First-principles data

reaction Ti(N(CH3)2)2Cl2* + Si* → Ti(N(CH3)2)2Cl* + SiCl* on Si/Ti-terminated C54-TiSi2(131) (axes a < b < c) by harmonic transition-state theory on r2SCAN+rVV10//rev-vdW-DF2 (remark: the same calculation in rev-vdW-DF2 missed its lab check on barriers; the saddle has no imaginary mode on a rigid slab; the barrier may be too low, as DFT didn't follow the whole path) => log₁₀(k1/s⁻¹), forward step, per site with θ = 1 for each adsorbed reactant, T = 200 °C -0.8, log₁₀(k1/s⁻¹), forward step, per site with θ = 1 for each adsorbed reactant, T = 300 °C 1.8, log₁₀(k1/s⁻¹), forward step, per site with θ = 1 for each adsorbed reactant, T = 400 °C 3.7, log10 of the reverse rate constant in s⁻¹ at 300 °C, per site at unit coverages 0.9
otherwise H-covered AlN(0001), reaction H2O(g) + C2H5* → OH* + C2H6(g) (exchange with a surface group; the molecule's H atom bonds to the surface group's C atom, and the rest of the molecule stays on the surface) at a surface Al atom, H on three top atoms in four, a neighbouring Al bears H, 1.00 nm² cell by rev-vdW-DF2//r2SCAN+rVV10 (remark: not checked against measurements; the surface rearranged as it relaxed) => activation energy Ea measured from the adsorbed state 0.97 eV, TS energy relative to isolated reactants -0.99 eV, reverse energy barrier from the product state before desorption 1.20 eV
amorphous In-Ga-Zn-O (In:Ga:Zn = 1:3:2), Ga atom (neighbours O at 1.83, 1.85, 1.86 and 1.87 Å; nearest metal Ga at 2.81 Å; 2.18 Å from the defect) at an O vacancy (charge +2; the missing O was bonded to 2 Ga and 1 Zn; nearest metals Ga at 2.0 Å, Zn at 2.2 Å, Ga at 2.2 Å, Ga at 2.9 Å and Ga at 2.9 Å) by r²SCAN (remark: such values missed their lab check; a learned potential made the glass) => ⁷¹Ga C_Q 19.2 MHz, quadrupole asymmetry parameter η 0.26
amorphous In-Ga-Zn-O (In:Ga:Zn = 1:1:2), Zn atom (bonded to 4 O at 1.89 to 2.00 Å), quenched, defect-free, sample ID 8 by LAK on r2SCAN geometries (remark: such values missed their lab check; a learned potential made the glass) => ⁶⁷Zn quadrupolar coupling constant C_Q -18.1 MHz
hydroxylated α-Al2O3(0001), with 15.3 bridging OH per nm², band of the symmetric Mo-F stretch of F bonded to Mo (one mode per cell) at the reacting site before the step O-H* + (O)2MoF4* → (O)3MoF3* + HF (earlier: MoF6 binds at O-H and loses F as HF, then the grafted group loses F as HF to another O-H), 1.4 nm² cell by r2SCAN+rVV10 (remark: less sure, as it couples to atoms that were held) => proportion of the band due to the named motion 52 %
gaseous PMe2(OiPr)⁺, doublet, cation of: isopropoxydimethylphosphine by ωB97X-D3(BJ) => net Hirshfeld charge on the P atom 0.49 e, Hirshfeld group charge of each methyl ligand 0.17 e, Hirshfeld charge on the isopropoxide ligand 0.17 e, Hirshfeld spin population on the P atom 0.63, unpaired spin population on each methyl ligand from Hirshfeld analysis 0.09, Hirshfeld spin population (Nα − Nβ) of the iPrO moiety 0.18
amorphous In-Ga-Zn-O (In:Ga:Zn = 1:3:6), O atom (bonded to 1 In, 1 Ga and 2 Zn; 2.38 Å from the defect) at an O vacancy with one H 2.9 Å away (charge -1; as H on metal; the missing O was bonded to 1 Ga and 3 Zn; the metals nearest to the vacant site are Zn at 1.7 Å, Ga at 1.7 Å, Zn at 1.7 Å, Zn at 2.6 Å and Zn at 2.9 Å) by HSE06 on r2SCAN geometries (remark: such values missed their lab check; a learned potential made the glass; metals trap two of the electrons, and in HSE06 such forms are almost never as stable as charge +1; the sign means little, as η is near 1) => ¹⁷O quadrupolar coupling constant C_Q -0.81 MHz
Cd-doped SiGe (F-43m, 7.3×10²⁰ cm⁻³, 3.12% of Si sites substituted), ordered alloy supercell, periodic charge-neutral doping, pristine r2SCAN lattice constants, SOC not included by HSE06 on r2SCAN geometries (remark: not checked against measurements; its carriers are neither clearly free nor bound) => energy of the L valley above the CBM (undoped) 0.427 eV, L-valley energy relative to the conduction band edge (doped minus undoped) 0.020 eV